Calculated properties

When cubic AlCuPd₂ [Fm-3m] is calculated with r2SCAN meta-GGA, the magnetic moment is 0.00 μB per atom.